First-principles data

Crystal; Symmetry; Functional; Result
Co2Al2SiGe; Imma; SevenNet-l3i5 (machine-learned potential); "Voigt–Reuss–Hill shear modulus 33.26 GPa; VRH-averaged elastic modulus E 92.21 GPa; max. Γ phonon freq. (computed cell) 358.4 cm⁻¹; E_mix (ref. CoAlGe and CoAlSi, both P4/nmm) -4.134 meV/atom; Voigt-Reuss-Hill Poisson ratio ν_VRH 0.386; speed of sound (longitudinal, polycrystalline) 5.744 km s⁻¹"
Cd3HgF8; Pm; DFT-PBEsol; "Voigt–Reuss–Hill shear modulus 22.28 GPa; VRH-averaged elastic modulus E 60.62 GPa; max. Γ phonon freq. (computed cell) 389.8 cm⁻¹; E_mix (ref. HgF2 and CdF2, both Pnma) 1.210 meV/atom; Voigt-Reuss-Hill Poisson ratio ν_VRH 0.361; speed of sound (longitudinal, polycrystalline) 3.626 km s⁻¹"
Be2Ge2PAs3; C2; PET-OMat-S (machine-learned potential); "Voigt–Reuss–Hill shear modulus 51.28 GPa; VRH-averaged elastic modulus E 123.7 GPa; Voigt-Reuss-Hill Poisson ratio ν_VRH 0.206; speed of sound (longitudinal, polycrystalline) 5.592 km s⁻¹; transverse acoustic velocity vT in polycrystalline form 3.401 km s⁻¹; elastic Debye temperature θD 414.8 K"
GeSi9C2; Pmm2; PET-MAD-S 1.6 (machine-learned potential); "Voigt–Reuss–Hill shear modulus 70.71 GPa; VRH-averaged elastic modulus E 176.2 GPa; Voigt-Reuss-Hill Poisson ratio ν_VRH 0.246; estimated Vickers hardness (empirical correlation) 10.68 GPa; speed of sound (longitudinal, polycrystalline) 8.459 km s⁻¹; transverse acoustic velocity vT in polycrystalline form 4.908 km s⁻¹"
Cs2TeI6; Fm-3m; DFT-PBEsol; "Voigt–Reuss–Hill shear modulus 6.00 GPa; VRH-averaged elastic modulus E 15.37 GPa; C11 17.31 GPa; C12 8.95 GPa; C44 7.63 GPa; Voigt-Reuss-Hill Poisson ratio ν_VRH 0.282"
Ba3BiO; Pm-3m; PET-OMAD-S (machine-learned potential); "Voigt–Reuss–Hill shear modulus 23.38 GPa; VRH-averaged elastic modulus E 58.30 GPa; C11 70.17 GPa; C12 22.50 GPa; C44 23.08 GPa; Voigt-Reuss-Hill Poisson ratio ν_VRH 0.247"
scheelite ZrGeO4; -; PET-OMAD-S (machine-learned potential); "Voigt–Reuss–Hill shear modulus 89.71 GPa; VRH-averaged elastic modulus E 236.6 GPa; C11 396.5 GPa; C12 171.1 GPa; C13 133.0 GPa; C33 314.7 GPa"
Cd8SeTe7; P-4m2; PET-OMat-S (machine-learned potential); "Voigt–Reuss–Hill shear modulus 13.38 GPa; VRH-averaged elastic modulus E 35.65 GPa; C11 57.31 GPa; C12 19.07 GPa; C13 29.98 GPa; C33 45.75 GPa"
CuInSSe; Cc; DFT-PBEsol; "Voigt–Reuss–Hill shear modulus 24.61 GPa; VRH-averaged elastic modulus E 66.00 GPa; max. Γ phonon freq. (computed cell) 306.8 cm⁻¹; Voigt-Reuss-Hill Poisson ratio ν_VRH 0.341; speed of sound (longitudinal, polycrystalline) 4.355 km s⁻¹; transverse acoustic velocity vT in polycrystalline form 2.139 km s⁻¹"
CuAg8; I4/mmm; MACE-MPA-0 (machine-learned potential); "Voigt–Reuss–Hill shear modulus 26.83 GPa; VRH-averaged elastic modulus E 72.87 GPa; C11 131.1 GPa; C12 48.75 GPa; C13 76.97 GPa; C33 103.1 GPa"
InGaAlAs3; Cm; PET-OMAD-S (machine-learned potential); "Voigt–Reuss–Hill shear modulus 30.37 GPa; VRH-averaged elastic modulus E 78.04 GPa; Voigt-Reuss-Hill Poisson ratio ν_VRH 0.285; estimated Vickers hardness (empirical correlation) 4.586 GPa; speed of sound (longitudinal, polycrystalline) 4.525 km s⁻¹; transverse acoustic velocity vT in polycrystalline form 2.482 km s⁻¹"
Al7P5Sb2; R3m; DFT-PBEsol; "Voigt–Reuss–Hill shear modulus 39.19 GPa; VRH-averaged elastic modulus E 99.91 GPa; C11 133.2 GPa; C12 46.71 GPa; C13 39.75 GPa; C33 146.4 GPa"
Sc2AsPSe8; C2; r2SCAN+D3(BJ); "Voigt–Reuss–Hill shear modulus 18.01 GPa; VRH-averaged elastic modulus E 45.69 GPa; Voigt-Reuss-Hill Poisson ratio ν_VRH 0.269; speed of sound (longitudinal, polycrystalline) 3.546 km s⁻¹; transverse acoustic velocity vT in polycrystalline form 1.995 km s⁻¹"
Nb3Ti2Mo4; P-3m1; DFT-PBEsol; "Voigt–Reuss–Hill shear modulus 47.70 GPa; VRH-averaged elastic modulus E 132.6 GPa; C11 254.0 GPa; C12 172.0 GPa; C13 164.1 GPa; C33 305.1 GPa"
Ti3Ru2Ga; P4/mmm; MACE-MPA-0 (machine-learned potential); "Voigt–Reuss–Hill shear modulus 50.58 GPa; VRH-averaged elastic modulus E 136.9 GPa; C11 258.3 GPa; C12 120.2 GPa; C13 142.1 GPa; C33 149.1 GPa"
W2Ni; I4/mcm; MACE-MPA-0 (machine-learned potential); "Voigt–Reuss–Hill shear modulus 68.54 GPa; VRH-averaged elastic modulus E 188.9 GPa; C11 339.8 GPa; C12 275.4 GPa; C13 178.7 GPa; C33 380.7 GPa"
DyRuSi3; I4mm; MACE-MPA-0 (machine-learned potential); "Voigt–Reuss–Hill shear modulus 42.01 GPa; VRH-averaged elastic modulus E 112.2 GPa; C11 140.2 GPa; C12 76.62 GPa; C13 97.35 GPa; C33 245.6 GPa"
Ti3Zn2Ga; P4/mmm; PET-OMat-S (machine-learned potential); "Voigt–Reuss–Hill shear modulus 44.76 GPa; VRH-averaged elastic modulus E 117.9 GPa; C11 133.2 GPa; C12 90.88 GPa; C13 94.56 GPa; C33 137.3 GPa"
SrScTe3; C2/m; DFT-r2SCAN; "Voigt–Reuss–Hill shear modulus 13.22 GPa; VRH-averaged elastic modulus E 34.39 GPa; max. Γ phonon freq. (computed cell) 209.8 cm⁻¹; Voigt-Reuss-Hill Poisson ratio ν_VRH 0.301; speed of sound (longitudinal, polycrystalline) 3.173 km s⁻¹; transverse acoustic velocity vT in polycrystalline form 1.694 km s⁻¹"
Ga3Al4As7; I-4m2; PET-MAD-S 1.6+D3(BJ) (machine-learned potential); "Voigt–Reuss–Hill shear modulus 40.36 GPa; VRH-averaged elastic modulus E 101.2 GPa; C11 130.2 GPa; C12 24.31 GPa; C13 50.44 GPa; C33 104.2 GPa"
TiCoAl5; P4/mmm; PET-OMat-S (machine-learned potential); "Voigt–Reuss–Hill shear modulus 70.05 GPa; VRH-averaged elastic modulus E 172.4 GPa; C11 204.8 GPa; C12 52.76 GPa; C13 60.21 GPa; C33 203.8 GPa"
Ti4IrRh; P4/mmm; MACE-MPA-0 (machine-learned potential); "Voigt–Reuss–Hill shear modulus 78.99 GPa; VRH-averaged elastic modulus E 210.2 GPa; C11 307.2 GPa; C12 164.1 GPa; C13 154.8 GPa; C33 297.9 GPa"
Mg2Cu3Ge; R-3m; PET-OMat-S (machine-learned potential); "Voigt–Reuss–Hill shear modulus 47.17 GPa; VRH-averaged elastic modulus E 119.9 GPa; C11 148.1 GPa; C12 51.22 GPa; C13 53.78 GPa; C33 172.4 GPa"
Sr4Zn; Pm-3m; WC; "Voigt–Reuss–Hill shear modulus 5.51 GPa; C44 6.01 GPa; transverse acoustic velocity vT in polycrystalline form 1.309 km s⁻¹"
TaTi2Mo9; Immm; PET-OMat-S (machine-learned potential); "Voigt–Reuss–Hill shear modulus 72.02 GPa; VRH-averaged elastic modulus E 195.0 GPa; max. Γ phonon freq. (computed cell) 278.4 cm⁻¹; E_mix (ref. TaMo3 and TiMo3, both Fm-3m) -2.832 meV/atom; Voigt-Reuss-Hill Poisson ratio ν_VRH 0.354; speed of sound (longitudinal, polycrystalline) 5.662 km s⁻¹"
Cs4SeTe; R-3m; DFT-PBEsol; "Voigt–Reuss–Hill shear modulus 4.54 GPa; VRH-averaged elastic modulus E 12.13 GPa; C11 17.85 GPa; C12 9.26 GPa; C13 9.83 GPa"
MnCoNi4; Pmm2; MEAM (force field); "Voigt–Reuss–Hill shear modulus 78.59 GPa; VRH-averaged elastic modulus E 206.6 GPa; Voigt-Reuss-Hill Poisson ratio ν_VRH 0.314; speed of sound (longitudinal, polycrystalline) 5.805 km s⁻¹; transverse acoustic velocity vT in polycrystalline form 3.020 km s⁻¹; elastic Debye temperature θD 449.7 K"
InGa3N2As2; P3m1; PET-MAD-S 1.6 (machine-learned potential); "Voigt–Reuss–Hill shear modulus 33.19 GPa; VRH-averaged elastic modulus E 88.72 GPa; C11 121.0 GPa; C12 55.98 GPa; C13 74.88 GPa; C33 188.8 GPa"
In3Ga4PAs6; Cm; PET-OMat-S (machine-learned potential); "Voigt–Reuss–Hill shear modulus 31.86 GPa; VRH-averaged elastic modulus E 80.05 GPa; Voigt-Reuss-Hill Poisson ratio ν_VRH 0.256; estimated Vickers hardness (empirical correlation) 4.811 GPa; speed of sound (longitudinal, polycrystalline) 4.374 km s⁻¹; transverse acoustic velocity vT in polycrystalline form 2.504 km s⁻¹"
Zn2PtAg; P4/mmm; PET-MAD-S 1.6 (machine-learned potential); "Voigt–Reuss–Hill shear modulus 43.57 GPa; VRH-averaged elastic modulus E 115.6 GPa; C11 190.7 GPa; C12 79.97 GPa; C13 91.84 GPa; C33 118.3 GPa"
Mg6GeO8; Fm-3m; rigid-ion Morse (force field); "Voigt–Reuss–Hill shear modulus 86.12 GPa; VRH-averaged elastic modulus E 216.2 GPa; C11 242.8 GPa; C12 99.43 GPa; C44 97.33 GPa; Voigt-Reuss-Hill Poisson ratio ν_VRH 0.255"
Pt4Pd3Au5; Cm; EAM (force field); "Voigt–Reuss–Hill shear modulus 39.46 GPa; VRH-averaged elastic modulus E 110.9 GPa; max. Γ phonon freq. (computed cell) 180.6 cm⁻¹; E_mix (ref. PtPd2 and PtAu2, both P-3m1) -10.19 meV/atom; Voigt-Reuss-Hill Poisson ratio ν_VRH 0.406; speed of sound (longitudinal, polycrystalline) 3.676 km s⁻¹"